Simulation summary

Compound	Space group	Theory	Remark	ΔE_f [eV atom⁻¹]
FeCoB (iron cobalt boride)	Ima2, no. 46	MS-PBEl	doubtful: it includes the strain energy of another functional's geometry	-0.27
Hg1 Mg1 S2 Se2 Zn2	Cm, no. 8	OFR2	-	-0.79